Calculated properties

| compound | space group | case | functional | remark | principal titanium-47 hyperfine parameter closest to zero [MHz] | ⁴⁷Ti hyperfine matrix eigenvalue with the second-largest absolute value [MHz] | ⁴⁷Ti principal hyperfine coupling constant (largest in magnitude) [MHz] | core-polarization contribution to the ⁴⁷Ti isotropic hyperfine coupling [MHz] |
|---|---|---|---|---|---|---|---|---|
| monoclinic HfO2 | P21/c | Ca on Hf's site next to Ti on Hf's site, charge -1, spin 1/2, about C1 symmetry, nucleus: Ti with 6 O at 1.84 to 2.16 Å, part of the defect, 2.78 Å from the atom with the most spin | HSE06 hybrid DFT | transition-metal guests' couplings missed their lab check; this charge is never the stable one | 1.98 | 2.16 | 2.34 | -1.28 |
| 4H-SiC | - | defect pair of interstitial C and a Ti dopant on a Si site, 4H polytype, charge +1, spin 1/2, on the quasi-cubic site of Si, about Cs symmetry, nucleus: Ti with 6 C at 1.98 to 2.59 Å, part of the defect, 2.31 Å from the atom with the most spin | HSE06 hybrid DFT | transition-metal guests' couplings missed their lab check; this charge is never the stable one; much of the isotropic part may be the PAW potential's error; the orbital term is left out, and may be large | 7.97 | 16.1 | 25.1 | 15.6 |